Crystal, Symmetry, Method, K0 [GPa]
MgBe2Se3, #9, r2SCAN, 67
Sr4Rh2Zn3, C2/m, r2SCAN, 34
AgPdIO6, #163, r2SCAN, 91
stannite Cu2HgSnSe4, -, r2SCAN, 60
Y2ZrS5, #62, r2SCAN, 90
Y2AlTe, #63, r²SCAN+rVV10, 67
Ba2Fe2AlF11, #145, r²SCAN+U, 57
Sc2RhCu, Pmma, r2SCAN, 118
Nb2Cr4Si5, #72, r2SCAN, 168
Na3AgS2, #72, r2SCAN, 32
MoNiIr, #11, r2SCAN, 296
C14H14N4O6, P-1, r²SCAN+rVV10, 14